Crystal, Case, Functional, Remark, Result
the gas-phase reaction RuO2 → RuO + O, -, a collision-limit estimate on CCSD(T)//PBE0-D3(BJ), not checked against measurements; spin-orbit coupling is treated only roughly; a large T1 diagnostic, upper bound on log10(k∞/s⁻¹) at 200 °C -41.7; upper bound on log10(k∞/s⁻¹) at 300 °C -31.4; upper bound on log10(k∞/s⁻¹) at 400 °C -24.2
gas-phase reaction YCl3(SMe2) → YCl3 + Me2S, -, a collision-limit estimate on ωB97M-V//PBE0-D3(BJ), not checked against measurements, upper bound on log10(k∞/s⁻¹) at 200 °C 4.4; upper bound on log10(k∞/s⁻¹) at 300 °C 6.7; upper bound on log10(k∞/s⁻¹) at 400 °C 8.4
the gas-phase reaction TaCl3(OiPr)2 → TaCl3(OiPr) + OiPr, -, a collision-limit estimate on ωB97M(2)//PBE0-D3(BJ), not checked against measurements, upper bound on log10(k∞/s⁻¹) at 200 °C -26.4; upper bound on log10(k∞/s⁻¹) at 300 °C -18.2; upper bound on log10(k∞/s⁻¹) at 400 °C -12.4
gas-phase reaction SbMe2Ph → SbMe2 + Ph, -, a collision-limit estimate on r²SCAN-D4//PBE0-D3(BJ), not checked against measurements, upper bound on log10(k∞/s⁻¹) at 200 °C -10.0; upper bound on log10(k∞/s⁻¹) at 300 °C -4.9; upper bound on log10(k∞/s⁻¹) at 400 °C -1.4
gas-phase reaction SiH3(NEt2) → SiH2(NEt2) + H, -, a collision-limit estimate on PBE0-D3(BJ), not checked against measurements, upper bound on log10(k∞/s⁻¹) at 200 °C -21.9; upper bound on log10(k∞/s⁻¹) at 300 °C -15.1; upper bound on log10(k∞/s⁻¹) at 400 °C -10.3
the gas-phase reaction TiCl(NMe2)3 → TiCl(NMe2)2 + NMe2, -, a collision-limit estimate on PBE0-D3(BJ), not checked against measurements, upper bound on log10(k∞/s⁻¹) at 200 °C -14.1; upper bound on log10(k∞/s⁻¹) at 300 °C -8.1; upper bound on log10(k∞/s⁻¹) at 400 °C -3.9
gas-phase reaction InCl2(iPr-amd) → InCl2 + iPr-amd, "iPr-amd: N,N'-diisopropylacetamidinato", a collision-limit estimate on ωB97M(2)//PBE0-D3(BJ), not checked against measurements, upper bound on log10(k∞/s⁻¹) at 200 °C -20.3; upper bound on log10(k∞/s⁻¹) at 300 °C -13.1; upper bound on log10(k∞/s⁻¹) at 400 °C -8.1
gas-phase reaction [Al(NHtBu)3]2 → 2 Al(NHtBu)3, -, a collision-limit estimate on r²SCAN-D4//PBE0-D3(BJ), not checked against measurements, upper bound on log10(k∞/s⁻¹) at 200 °C -3.0; upper bound on log10(k∞/s⁻¹) at 300 °C 1.3; upper bound on log10(k∞/s⁻¹) at 400 °C 4.3
the gas-phase reaction AlCl2(OMe) → AlCl(OMe) + Cl, -, a collision-limit estimate on CCSD(T)//PBE0-D3(BJ), not checked against measurements, upper bound on log10(k∞/s⁻¹) at 200 °C -36.7; upper bound on log10(k∞/s⁻¹) at 300 °C -27.4; upper bound on log10(k∞/s⁻¹) at 400 °C -20.8
gas-phase reaction Mg(SiH3)2 → Mg(SiH3) + SiH3, -, a collision-limit estimate on ωB97M(2)//PBE0-D3(BJ), not checked against measurements, upper bound on log10(k∞/s⁻¹) at 200 °C -9.4; upper bound on log10(k∞/s⁻¹) at 300 °C -4.8; upper bound on log10(k∞/s⁻¹) at 400 °C -1.5
gas-phase reaction ZrCp(NMe2)3 → Zr(NMe2)3 + Cp, -, a collision-limit estimate on CCSD(T)//PBE0-D3(BJ), not checked against measurements, upper bound on log10(k∞/s⁻¹) at 200 °C -25.0; upper bound on log10(k∞/s⁻¹) at 300 °C -17.1; upper bound on log10(k∞/s⁻¹) at 400 °C -11.6
gas-phase reaction WCl5(AsH3) → WCl5 + AsH3, -, a collision-limit estimate on r²SCAN-D4//PBE0-D3(BJ), not checked against measurements; spin-orbit coupling is treated only roughly, upper bound on log10(k∞/s⁻¹) at 200 °C 12.3; upper bound on log10(k∞/s⁻¹) at 300 °C 13.1
the gas-phase reaction Zn(CF3)Cl → Zn(CF3) + Cl, -, a collision-limit estimate on ωB97M(2)//PBE0-D3(BJ), not checked against measurements, upper bound on log10(k∞/s⁻¹) at 200 °C -31.5; upper bound on log10(k∞/s⁻¹) at 300 °C -23.0; upper bound on log10(k∞/s⁻¹) at 400 °C -17.0
gas-phase reaction AgCl(CNMe) → AgCl + CNMe, CNMe: methyl isocyanide, a collision-limit estimate on ωB97M-V//PBE0-D3(BJ), not checked against measurements, upper bound on log10(k∞/s⁻¹) at 200 °C 1.6; upper bound on log10(k∞/s⁻¹) at 300 °C 4.4; upper bound on log10(k∞/s⁻¹) at 400 °C 6.3
the gas-phase reaction TeMe(NEt2) → TeMe + NEt2, -, a collision-limit estimate on ωB97M-V//PBE0-D3(BJ), not checked against measurements; spin-orbit coupling is treated only roughly, upper bound on log10(k∞/s⁻¹) at 200 °C 1.3; upper bound on log10(k∞/s⁻¹) at 300 °C 4.4; upper bound on log10(k∞/s⁻¹) at 400 °C 6.5
gas-phase reaction Cr(CO)5(PMe3) → Cr(CO)5 + PMe3, -, a collision-limit estimate on PBE0-D3(BJ), not checked against measurements, upper bound on log10(k∞/s⁻¹) at 200 °C -5.3; upper bound on log10(k∞/s⁻¹) at 300 °C -1.2; upper bound on log10(k∞/s⁻¹) at 400 °C 1.7
gas-phase reaction SiH2(NH2Me) → SiH2 + MeNH2, -, a collision-limit estimate on ωB97M-V//PBE0-D3(BJ), not checked against measurements, upper bound on log10(k∞/s⁻¹) at 200 °C 3.3; upper bound on log10(k∞/s⁻¹) at 300 °C 5.8; upper bound on log10(k∞/s⁻¹) at 400 °C 7.5
gas-phase reaction In(OtBu)3 → In(OtBu)2 + OtBu, -, a collision-limit estimate on CCSD(T)//PBE0-D3(BJ), not checked against measurements, upper bound on log10(k∞/s⁻¹) at 200 °C -14.7; upper bound on log10(k∞/s⁻¹) at 300 °C -8.5; upper bound on log10(k∞/s⁻¹) at 400 °C -4.1
gas-phase reaction HfH(NMe2)3 → HfH(NMe2)2 + NMe2, -, a collision-limit estimate on CCSD(T)//PBE0-D3(BJ), not checked against measurements, upper bound on log10(k∞/s⁻¹) at 200 °C -26.2; upper bound on log10(k∞/s⁻¹) at 300 °C -18.2; upper bound on log10(k∞/s⁻¹) at 400 °C -12.5
gas-phase reaction WF5Br → WF5 + Br, -, a collision-limit estimate on r²SCAN-D4//PBE0-D3(BJ), not checked against measurements, upper bound on log10(k∞/s⁻¹) at 200 °C -14.0; upper bound on log10(k∞/s⁻¹) at 300 °C -8.5; upper bound on log10(k∞/s⁻¹) at 400 °C -4.7
gas-phase reaction MoMe6 → MoMe5 + Me, -, a collision-limit estimate on r²SCAN-D4//PBE0-D3(BJ), not checked against measurements, upper bound on log10(k∞/s⁻¹) at 200 °C 10.3; upper bound on log10(k∞/s⁻¹) at 300 °C 11.9; upper bound on log10(k∞/s⁻¹) at 400 °C 13.1
gas-phase reaction PdCp(allyl) → PdCp + allyl, -, a collision-limit estimate on ωB97M-V//PBE0-D3(BJ), "not checked against measurements; unsure, as CCSD(T) disagrees; a structure keeps a stray imaginary mode", upper bound on log10(k∞/s⁻¹) at 200 °C -10.7; upper bound on log10(k∞/s⁻¹) at 300 °C -5.3; upper bound on log10(k∞/s⁻¹) at 400 °C -1.6
the gas-phase reaction SiCl2(PH3) → SiCl2 + PH3, -, a collision-limit estimate on r²SCAN-D4//PBE0-D3(BJ), not checked against measurements, upper bound on log10(k∞/s⁻¹) at 200 °C 12.2; upper bound on log10(k∞/s⁻¹) at 300 °C 13.0
gas-phase reaction SnMe3(NEt2) → SnMe2(NEt2) + Me, -, a collision-limit estimate on PBE0-D3(BJ), not checked against measurements, upper bound on log10(k∞/s⁻¹) at 200 °C -11.0; upper bound on log10(k∞/s⁻¹) at 300 °C -5.9; upper bound on log10(k∞/s⁻¹) at 400 °C -2.3